Cs2CdI4 [Pnma]; r2SCAN meta-GGA; mass density: 4.11 g cm⁻³; energy above the convex hull of competing phases: 6 meV per atom; cohesive energy: 2.43 eV/atom
KPZn [P6_3/mmc]; r2SCAN meta-GGA; mass density: 3.11 g cm⁻³; energy above the convex hull of competing phases: -106 meV per atom; cohesive energy: 2.50 eV/atom
smithsonite (ZnCO3) [R-3c]; r2SCAN meta-GGA; mass density: 4.46 g cm⁻³; energy above the convex hull of competing phases: -100 meV per atom; cohesive energy: 5.10 eV/atom [measured: density 4.45 g/cm³ (smithsonite, natural mineral, typical average)]
GaO6SbTi [P4_2nm]; r2SCAN meta-GGA; mass density: 5.81 g cm⁻³; energy above the convex hull of competing phases: 12 meV per atom; cohesive energy: 5.31 eV/atom
fluorite-type PtSn2; r2SCAN meta-GGA; mass density: 10.54 g cm⁻³; energy above the convex hull of competing phases: -13 meV per atom; cohesive energy: 4.47 eV/atom; Fermi-level density of states: 0.30 per eV per atom
K3SmBr6 [R3]; r2SCAN+rVV10; mass density: 3.30 g cm⁻³; energy above the convex hull of competing phases: 51 meV per atom
AsInTe3 [P2_1/m]; optB86b-vdW; mass density: 6.37 g cm⁻³; energy above the convex hull of competing phases: 12 meV per atom; Fermi-level density of states: 0.11 per eV per atom
AlBa2Ge2 [Ibam]; r2SCAN meta-GGA; mass density: 4.61 g cm⁻³; energy above the convex hull of competing phases: 37 meV per atom; cohesive energy: 3.68 eV/atom; Fermi-level density of states: 0.52 per eV per atom
TaRhP [Pnma]; r2SCAN meta-GGA; mass density: 12.39 g cm⁻³; energy above the convex hull of competing phases: 32 meV per atom; cohesive energy: 6.45 eV/atom; Fermi-level density of states: 0.56 per eV per atom
AgF4La [P3]; r2SCAN meta-GGA; mass density: 6.11 g cm⁻³; cohesive energy: 5.10 eV/atom
Mg2Ni2O9Ta2 [P-3c1]; r2SCAN+U+rVV10; mass density: 7.03 g cm⁻³; energy above the convex hull of competing phases: 22 meV per atom
CdCsLuTe3 [Cmcm]; r2SCAN meta-GGA; mass density: 5.92 g cm⁻³; energy above the convex hull of competing phases: -9 meV per atom; cohesive energy: 3.40 eV/atom [measured: density 6.106 g/cm³ (orthorhombic, X-ray density)]
AlCo2O4 [Imma]; r2SCAN+U; mass density: 5.23 g cm⁻³; energy above the convex hull of competing phases: -1 meV per atom
BaCl6Cs4 [R-3c]; r2SCAN meta-GGA; mass density: 3.30 g cm⁻³; energy above the convex hull of competing phases: 23 meV per atom; cohesive energy: 3.56 eV/atom
BiAsTe3 [Pnma]; r2SCAN+D4; mass density: 6.62 g cm⁻³; energy above the convex hull of competing phases: 43 meV per atom
AsOY2 [R-3m]; r2SCAN+rVV10; mass density: 5.97 g cm⁻³; energy above the convex hull of competing phases: 261 meV per atom; cohesive energy: 5.94 eV/atom; Fermi-level density of states: 0.35 per eV per atom